## Na2NiO3 (C2/m), temperature: 300
Boltzmann equation in PET-MAD, on a structure that the potential relaxed and DFT didn't results
average κ_L at 300 K (MLIP, BTE): 9.41 W/m·K
κ_L along the highest-κ_L direction (BTE, MLIP, 300 K): 12.21 W/m·K
lowest directional lattice thermal conductivity at 300 K from the Boltzmann transport equation with a machine-learning interatomic potential: 6.89 W/m·K
MLIP-based Boltzmann-transport lattice thermal conductivity anisotropy (highest/lowest direction) at 300 K: 1.77
MLIP-BTE average κ_lat at 300 K with no isotope scattering: 9.47 W/m·K
average fractional linewidth Γ/ω at T = 300 K from the phonon BTE with an ML potential: 1.3 %

## antiperovskite La3AlN (Pm-3m)
GGA-PBEsol results
ρ(300 K) for 8 nm × 8 nm wire: 46.7 micro-ohm cm

## KTeO₂F (No. 9)
r²SCAN results
crystal density: 3.87 g cm⁻³
crystal binding energy relative to isolated atoms: 3.66 eV/atom

## SnTa2MoS6 (P-6m2), wavelength: 633, thickness: 10
r²SCAN, for the best-conducting or the mean polarisation results
lowest plasmon resonance energy (max-conductivity or avg. polarization): 1.37 eV